Calculated properties

Calculations on MoOF₄* dissociation to MoOF₃* + F* on B/Mo(110) with 23.2 B atoms/nm² (lateral cell area: 1.12 nm²) with optB88-vdW//rev-vdW-DF2 (remark: the same calculation in rev-vdW-DF2 missed its lab check on clean surfaces' barriers; DFT didn't follow the whole path; it binds differently on the clean surface) yield a coverage-induced shift of the transition-state energy from its clean-surface value, both relative to the gas phase of 2.99 eV.
With optB88-vdW//rev-vdW-DF2, we obtain for the reaction Ru(CH2CHCHCH2)(PhEt)* + O* → Ru(cyclo[C(CHCH3)CHCHCHCHCH])(CH2CHCHCH2)* + OH* on Ru(0001) precovered with 5.0 O per nm² (1.59 nm² cell, PhEt: ethylbenzene) (remark: the same calculation in rev-vdW-DF2 missed its lab check on clean surfaces' barriers; the clean surface's cell may differ in width) a coverage-induced shift of the transition-state energy from its clean-surface value, both relative to the gas phase of 0.80 eV.
With rev-vdW-DF2, we obtain for H₂* → 2 H* on Ir(111) with 2.5 nm⁻² of preadsorbed Me-amd (1.61 nm² cell, Me-amd: N,N'-dimethylacetamidinate) (remark: this method missed its lab check on clean surfaces' barriers; the saddle is mainly another motion than the bond's breaking; the clean surface's cell may differ in width; the clean surface's value is doubtful) a coverage-induced shift of the transition-state energy from its clean-surface value, both relative to the gas phase of 0.12 eV.
Calculations on the reaction Rh(acac)(cod)* → Rh(cod)* + acac* on Rh(111) precovered with 4.5 C2H5 per nm² (1.57 nm² cell, acac: acetylacetonate, cod: 1,5-cyclooctadiene) with r²SCAN+rVV10//rev-vdW-DF2 (remark: the same calculation in rev-vdW-DF2 missed its lab check on clean surfaces' barriers; the barrier may be too high, as the path starts above the reactants' lowest state; the slab's lower magnetic state isn't used; it binds differently on the clean surface; the clean surface's value is doubtful) yield a coverage-induced shift of the transition-state energy from its clean-surface value, both relative to the gas phase of 2.87 eV.